We ran DFT-r2SCAN on Ti3CoPd2Ge3 in Amm2 ((001) plane strained biaxially by -0.5%) and found that its volume is 15 Å³ per atom.

We ran PET-MAD-S 1.6 (machine-learned potential) on Sr3Ag4Si2 in C2/m and found that its lowest zone-center optical phonon frequency (negative if imaginary) is 46.31 cm-1.

We ran SevenNet-0+D3(BJ) (machine-learned potential) on MgCdHg2Se4 in R3m (R3m configuration, 40% heteroatomic pairs) and found that its volume is 28 Å³ per atom.

We ran DFT-PBEsol on Ba3Y4O9 in R3 ((10-10) plane strained biaxially by +2%) (remark: doubtful) and found that its hole effective mass (harmonic mean over directions) is 1.421 m_e.

When Pt4In3Tl in Fmmm is calculated with DFT (LDA), the computed energy band gap is 0.0 eV.

We ran r2SCAN+rVV10 on MnPdPtO6 in P-31c and found that its volume is 11 Å³ per atom.

When DyPtSb in I-4m2 (at p = 6 GPa) is calculated with DFT-r2SCAN, the density of states N(E) averaged over approximately EF ± 0.4 eV is 1.157 states/eV per atom and the largest local magnetic moment (spin contribution) is 4.720 Bohr magnetons.

We ran DFT-PBEsol on MoB in I41/amd (at 4 GPa) and found that its density of states N(E) averaged over approximately EF ± 0.2 eV is 0.321 states/eV per atom.

When GaAl3P2Sb2 in Cm (+3% biaxial strain in the (001) plane) is calculated with DD-r2SCANH, the computed minimum direct band gap is 0.927 eV.

We ran DFT-r2SCAN on Pd5AuBi in P4/mmm and found that its density of states N(E) averaged over approximately EF ± 0.2 eV is 0.605 states/eV per atom, its shear modulus (VRH average) is 36.22 GPa, its modulus of elasticity (Hill average) is 100.2 GPa, its elastic stiffness coefficient c11 is 168.0 GPa, its elastic stiffness coefficient c12 is 121.7 GPa and its elastic stiffness coefficient c13 is 132.9 GPa.

We ran DFT-HSE06 on Y2Ag2MgGa2 in P-1 (ordered variant in P-1) (remark: doubtful: it includes the strain energy of another functional's geometry) and found that its configurational energy (C2/m ordering taken as zero) is 33.56 meV atom⁻¹.

We ran PET-MAD-S 1.6 (machine-learned potential) on AlZr5C6 in C2/m and found that its K0 is 198 GPa.

We ran TASK on Ga2CS in I-42d (lattice fixed to that of Al2CS) and found that its computed minimum direct band gap is 2.594 eV.

We ran MS-PBEl on HfRh5 in Cmmm ((100) plane strained biaxially by +1.5%) and found that its density of states N(E) averaged over approximately EF ± 0.2 eV is 1.052 states/eV per atom.

When In4Sn3 in R-3m is calculated with DFT-PBEsol, the formation energy is 0.1 eV/atom.

When Mg2Pb3Se3S2 in Imm2 is calculated with SevenNet-0 (machine-learned potential), the volume is 25 Å³ per atom.

We ran DFT-r2SCAN on Ti6MoCo5 in Immm and found that its formation energy is -0.4 eV/atom.

When Ag3Bi2 in C2/m is calculated with DFT-HSE06, the density of states N(E) averaged over approximately EF ± 0.2 eV is 0.329 states/eV per atom.

We ran DFT-HSE06 on SrMgZn2Ga2 in P-3m1 and found that its density of states N(E) averaged over approximately EF ± 0.2 eV is 0.281 states/eV per atom.

When unstrained KFeSe2 (C2/c) is measured, the ordered moment is 3 μB (for Fe, moment perpendicular to chain). We ran AM05 on KFeSe2 in C2/c ((001) plane strained biaxially by +0.75%) and found that its largest local magnetic moment (spin contribution) is 2.970 Bohr magnetons.

We ran DFT-r2SCAN on NbCo5 in Cmmm (NM calculation) and found that its density of states N(E) averaged over approximately EF ± 0.4 eV is 1.481 states/eV per atom.

When Ag2ReF6 in P-3m1 is calculated with DFT-r2SCAN, the volume is 13 Å³ per atom.

We ran DFT-HSE06 on SnGe4S3Te2 in I4mm and found that its computed minimum direct band gap is 0.543 eV.

When Mo2Al2C in P63/mmc is calculated with PET-OMAD-S (machine-learned potential), the volume is 14 Å³ per atom.